Calculated properties

- GaSb (F-43m) at a substitutional Al doping level of 5.5×10²⁰ cm⁻³ (Ga-site dopant fraction x = 3.12%), periodic dopants (q = 0), undoped r2SCAN+rVV10 cell: r2SCAN (remark: not checked against measurements) calculated change in the band gap from the dopants' lattice strain alone -0.006 eV
- GaSb (F-43m) with Bi on 3.12% of the Sb sites (5.5×10²⁰ cm⁻³), periodic array of neutral dopants, at the undoped r2SCAN+rVV10 lattice: r2SCAN (remark: not checked against measurements) calculated change in the band gap from the dopants' lattice strain alone -0.023 eV